{"compound": "the gas-phase ligand exchange B(CH3)3 + SiCl(CH3)3 → BCl(CH3)2 + Si(CH3)4", "method": "r2SCAN-D4//ωB97X-D3(BJ)", "remark": "not checked against measurements", "activation enthalpy at 298 K (from separated reactants, singlet path) [kJ/mol]": 177.9}
{"compound": "VOCl3 + CH3OH → VO(CH3O)Cl2 + HCl (gas-phase protonolysis)", "method": "ωB97M-V//ωB97X-D3(BJ)", "remark": "this method missed its lab check on activation energies", "activation enthalpy at 298 K (from separated reactants, singlet path) [kJ/mol]": 35.3}
{"compound": "oxidative addition Rh(CH2CHCH2)(CO)2(g) + HBr(g) → RhH(CH2CHCH2)Br(CO)2(g)", "method": "CCSD(T)//ωB97X-D3(BJ)", "remark": "the same calculation in ωB97M-V missed its lab check on activation energies; its basis overbinds saddles with such heavy atoms, so the barrier is probably too low", "activation enthalpy at 298 K (from separated reactants, singlet path) [kJ/mol]": 36.6}
{"compound": "oxidative addition RhCl(CO)2(g) + HBr(g) → RhHBrCl(CO)2(g)", "method": "r2SCAN-D4//ωB97X-D3(BJ)", "remark": "the same calculation in ωB97M-V missed its lab check on activation energies", "activation enthalpy at 298 K (from separated reactants, singlet path) [kJ/mol]": -53.1}
{"compound": "the gas-phase abstraction Ti(N(CH3)2)2Cl2 + O → Ti(CH3NCH2)(N(CH3)2)Cl2 + OH", "method": "r2SCAN-D4//ωB97X-D3(BJ)", "remark": "the same calculation in ωB97M-V missed its lab check on activation energies; the saddle lies below the separated products", "activation enthalpy at 298 K (from separated reactants, triplet path) [kJ/mol]": -243.7}
{"compound": "gas-phase oxidative addition Rh(C2H4)(acac) + N2H4 → Rh(C2H4)(acac)(NH2)2", "system": "acac: acetylacetonate", "method": "r2SCAN-D4//ωB97X-D3(BJ)", "remark": "the same calculation in ωB97M-V missed its lab check on activation energies; spin-contaminated", "activation enthalpy at 298 K (from separated reactants, singlet path) [kJ/mol]": -9.8}
{"compound": "the gas-phase protolysis Ta(CH3O)5 + HI → Ta(CH3O)4I + CH3OH", "method": "PBE0-D3(BJ)//ωB97X-D3(BJ)", "remark": "the same calculation in ωB97M-V missed its lab check on activation energies; a lower saddle may exist", "activation enthalpy at 298 K (from separated reactants, singlet path) [kJ/mol]": -25.0}
{"compound": "gas-phase ligand-exchange reaction SiF3CH3 + Al(CH3)3 → SiF2(CH3)2 + Al(CH3)2F", "method": "CCSD(T)//ωB97X-D3(BJ)", "remark": "not checked against measurements", "activation enthalpy at 298 K (from separated reactants, singlet path) [kJ/mol]": 56.0}
{"compound": "the gas-phase ligand exchange MoF5 + SiH2Cl2 → MoHF4 + SiHCl2F", "method": "CCSD(T)//ωB97X-D3(BJ) (ωB97X-V for some structures)", "remark": "not checked against measurements; its basis overbinds saddles with such heavy atoms, so the barrier is probably too low", "activation enthalpy at 298 K (from separated reactants, doublet path) [kJ/mol]": 33.2}
{"compound": "WOCl4 + CH3CH2OH → WO(CH3CH2O)Cl3 + HCl (gas-phase protonolysis)", "method": "PW6B95-D3(BJ)//ωB97X-D3(BJ)", "remark": "the same calculation in ωB97M-V missed its lab check on activation energies", "activation enthalpy at 298 K (from separated reactants, singlet path) [kJ/mol]": -5.5}
{"compound": "BCl2F + HF → BClF2 + HCl (gas-phase protonolysis)", "method": "ωB97M-V//ωB97X-D3(BJ)", "remark": "this method missed its lab check on activation energies", "activation enthalpy at 298 K (from separated reactants, singlet path) [kJ/mol]": 48.7}
{"compound": "gas-phase ligand exchange Al(CH3)2Cl + Si(CH3)3(N(CH3)2) → Al(N(CH3)2)(CH3)Cl + Si(CH3)4", "method": "r2SCAN-D4//ωB97X-D3(BJ)", "remark": "not checked against measurements", "activation enthalpy at 298 K (from separated reactants, singlet path) [kJ/mol]": 48.8}